DFT results

Compound  System  Method  Remark  Result
clean Mo(110) surface  reaction [C4H11O3Si]H* + MoCl5 → [C4H11O3Si]MoCl4* + HCl at a full inhibitor layer of butyltrihydroxysilane (bound by Si(nBu)(OH)3 → SiC4H11O3* + ½ H2; 5.2 per nm²), slab cell with a surface area of 1.54 nm²  rev-vdW-DF2//r²SCAN+rVV10  not checked against measurements; an unconfirmed saddle; the reference layer relaxed to a lower form  transition-state energy (relative to the separated reactants) 0.30 eV
W(110)-(2×1)-O (0.5 ML, threefold hollow sites)  reaction RuO4 → RuO3* + O*, slab cell with a surface area of 1.13 nm²  r²SCAN+rVV10  this method missed its lab check on barriers; a higher saddle may lie on the way; a lower path may exist; other bonds change too  transition-state energy (relative to the separated reactants) -7.16 eV
a-HfO<sub>2</sub> (6.7 OH/nm²)  reaction [C6H6N]* + HfCp(OMe)3 → OMe* + [C6H6N]Hf(C5H5)(OMe)2 (HfCp(OMe)3 = (cyclopentadienyl)trimethoxohafnium) at a full inhibitor layer of aniline (bound by aniline + OH* → C6H6N* + H2O; 4.2 per nm²), less one molecule per cell,, slab cell with a surface area of 1.19 nm²  optB88-vdW//r²SCAN+rVV10  not checked against measurements; from a constrained structure, not a true saddle; one patch of a glass that a learned potential made; the products lie above the transition state  transition-state energy (relative to the separated reactants) -0.34 eV
clean Cu(111) surface  reaction Ru(tmm)(CO)3 → Ru(tmm)(CO)2* + CO* (Ru(tmm)(CO)3 = tricarbonyl(trimethylenemethane)ruthenium) at a full inhibitor layer of butyl(dimethylamino)dimethylsilane (bound by SiMe2(nBu)(NMe2) → SiC8H20N* + ½ H2; 1.3 per nm²), less one molecule per cell,, slab cell with a surface area of 1.48 nm²  rev-vdW-DF2//r²SCAN+rVV10  not checked against measurements  transition-state energy (relative to the separated reactants) -0.10 eV; activation barrier (from the adsorbed state) 0.48 eV; shift of the transition-state energy by the inhibitor (inhibited less uninhibited surface, each at its best site) -0.05 eV; reaction energy (from the separated reactants to the adsorbed products) -1.05 eV
clean TiN(100)  reaction MoCl5 → MoCl4* + Cl* at a full inhibitor layer of CF3C2H4SH (bound by CF3C2H4SH → C3H4SF3* + ½ H2; 5.6 per nm²), less one molecule per cell,, slab cell with a surface area of 1.78 nm²  r²SCAN+rVV10  not checked against measurements  transition-state energy (relative to the separated reactants) 0.39 eV; shift of the transition-state energy by the inhibitor (inhibited less uninhibited surface, each at its best site) 6.02 eV
OH-terminated a-MoO<sub>3</sub> (4.1 OH/nm²) as a model for molybdenum native oxide  reaction O-H* + MoO2Cl2 → O-MoO2Cl* + HCl at a full inhibitor layer of acetic acid (bound by AcOH + OH* → C2H3O2* + H2O; 4.1 per nm²), less one molecule per cell,, slab cell with a surface area of 1.46 nm²  rev-vdW-DF2//r²SCAN+rVV10  not checked against measurements; a structure isn't fully relaxed; from a constrained structure, not a true saddle; one patch of a glass that a learned potential made; the reference layer relaxed to a lower form  transition-state energy (relative to the separated reactants) -0.13 eV; activation barrier (from the adsorbed state) 0.37 eV; shift of the transition-state energy by the inhibitor (inhibited less uninhibited surface, each at its best site) -0.29 eV
amorphous SiO2 with 4.1 OH per nm²  reaction [C6H5O]* + MoO2Cl2 → Cl* + [C6H5O]MoO2Cl at a full inhibitor layer of phenol (bound by phenol + OH* → C6H5O* + H2O; 4.1 per nm²), 1.45 nm² cell  HSE06-D3(BJ)//r²SCAN+rVV10  not checked against measurements; one patch of a glass that a learned potential made; the slab has a lower form  transition-state energy (relative to the separated reactants) 1.60 eV; activation barrier (from the adsorbed state) 2.22 eV; reaction energy (from the separated reactants to the adsorbed products) 0.40 eV; reaction energy (from the separated reactants to the separated products) 1.22 eV
amorphous Si3N4 with 4.3 NH2 and 4.3 NH per nm²  reaction N-H* + HfCl4 → N-HfCl3* + HCl at a full inhibitor layer of pinacolborane (bound by HBpin + H* → BC6H12O2* + H2; 1.7 per nm²), less one molecule per cell,, 1.16 nm² cell  rev-vdW-DF2//r²SCAN+rVV10  not checked against measurements; its edge-sharing tetrahedra may be unusually reactive; one patch of a glass that a learned potential made; the slab has a lower form  transition-state energy (relative to the separated reactants) -0.97 eV; activation barrier (from the adsorbed state) 0.82 eV; shift of the transition-state energy by the inhibitor (inhibited less uninhibited surface, each at its best site) 0.09 eV; reaction energy (from the separated reactants to the adsorbed products) -1.10 eV; reaction energy (from the separated reactants to the separated products) -0.55 eV
wurtzite CoO(0001) with 5.7 bridging OH per nm² (a model of cobalt's native oxide)  reaction O-H* + MoO2Cl2 → O-MoO2Cl* + HCl at a full inhibitor layer of 3-hexyne (bound by hexyne + H* → C6H11*; 2.8 per nm²), less one molecule per cell,, 1.40 nm² cell  HSE06-D3(BJ)//r²SCAN+rVV10  not checked against measurements  transition-state energy (relative to the separated reactants) -1.27 eV; activation barrier (from the adsorbed state) 0.79 eV; shift of the transition-state energy by the inhibitor (inhibited less uninhibited surface, each at its best site) 0.26 eV
hexagonal-phase La<sub>2</sub>O<sub>3</sub>(0001) hydroxylated to 10.0 OH groups/nm²  reaction HfCl4 → HfCl3* + Cl* at a full inhibitor layer of butanethiol (bound by BuSH + OH* → C4H9S* + H2O; 5.8 per nm²), slab cell with a surface area of 1.20 nm²  ωB97M-V//r²SCAN+rVV10  not checked against measurements; an unconfirmed saddle; the inhibitors move aside, over an unknown barrier; the slab has a lower form; the surface has many forms, and lower ones may exist  transition-state energy (relative to the separated reactants) 1.52 eV; activation barrier (from the adsorbed state) 1.91 eV; shift of the transition-state energy by the inhibitor (inhibited less uninhibited surface, each at its best site) 4.79 eV
clean Ru(0001) surface  reaction [C5H14NSi]* + HfCp2Me2 → Me* + [C5H14NSi]Hf(C5H5)2Me* (HfCp2Me2 = bis(cyclopentadienyl)dimethylhafnium) at a full inhibitor layer of (dimethylamino)trimethylsilane (bound by SiMe3(NMe2) → SiC5H14N* + ½ H2; 1.9 per nm²), slab cell with a surface area of 1.57 nm²  rev-vdW-DF2//r²SCAN+rVV10  not checked against measurements; from a constrained structure, not a true saddle  transition-state energy (relative to the separated reactants) 0.76 eV; activation barrier (from the adsorbed state) 1.29 eV
amorphous Al2O3 with 7.2 OH per nm²  reaction Ru(acac)3 → Ru(acac)2* + acac* (Ru(acac)3 = tris(acetylacetonato)ruthenium), 2.22 nm² cell  r²SCAN+rVV10  this method missed its lab check on barriers; one patch of a glass that a learned potential made; the slab has a lower form  transition-state energy (relative to the separated reactants) 0.30 eV; largest barrier from a minimum on the path itself 1.96 eV
Si(100)-(2×1):Cl with one Cl per dimer atom  reaction Ru(PhEt)(Et-chd) → Ru(PhEt)* + Et-chd (Ru(PhEt)(Et-chd) = (1-ethyl-1,4-cyclohexadiene)(ethylbenzene)ruthenium), slab cell with a surface area of 1.18 nm²  rev-vdW-DF2//r²SCAN+rVV10  r2SCAN+rVV10 missed its lab check on barriers; a lower path may exist; a spin crossing wasn't calculated; crowded by its periodic images  transition-state energy (relative to the separated reactants) 1.37 eV
bare Co(0001)  reaction Ru(EtCp)(dmpd) → Ru(EtCp)* + dmpd* (Ru(EtCp)(dmpd) = (2,4-dimethylpentadienyl)(ethylcyclopentadienyl)ruthenium), 0.84 nm² cell  rev-vdW-DF2//r²SCAN+rVV10  r2SCAN+rVV10 missed its lab check on barriers; crowded by its periodic images  transition-state energy (relative to the separated reactants) -0.42 eV
bare Pt(111)  reaction [C4H9O3P]H* + HfCl4 → [C4H9O3P]HfCl3* + HCl at a full inhibitor layer of butylphosphonic acid (bound by BuPO3H2 → PC4H10O3* + ½ H2; 4.8 per nm²), 1.67 nm² cell  rev-vdW-DF2//r²SCAN+rVV10  not checked against measurements; from a constrained structure, not a true saddle  transition-state energy (relative to the separated reactants) 0.00 eV; activation barrier (from the adsorbed state) 0.72 eV